DFT results

formula	case	method	remark	result
one HF molecule on free-standing monolayer h-BN with a triangular 16-atom hole (ten B and six N) whose 12 rim atoms are replaced by O	the relaxed defect's two sides differ, and one is called the upper, in its physisorption well on the way out below	r2SCAN+rVV10	-	height of its centre of mass above the sheet's mid-plane -2.02 Å; in-plane c.m. offset from the middle of the defect 2.40 Å; angle between the line from the molecule's F to its H and the normal that points away from the sheet 151 degrees; Bader charge of the molecule -0.03 e; minimum H(molecule)–O(membrane) separation 1.77 Å; r_FH of the molecule 0.943 Å
one O2 molecule on free-standing monolayer 1H-MoS2 with a vacancy of one Mo and three of its S neighbours (cut from the upper face)	dissociated and chemisorbed	r2SCAN+rVV10	the defect has reconstructed, with an atom moved to another site; one such state, which may not be the lowest	height of its centre of mass above the sheet's mid-plane 0.06 Å; in-plane c.m. offset from the middle of the defect 0.95 Å; Bader charge of the molecule's atoms together -1.96 e; minimum O(molecule)–Mo(membrane) separation 1.96 Å; minimum O(molecule)–S(membrane) separation 1.68 Å; O-O distance between the molecule's formerly bonded atoms 3.747 Å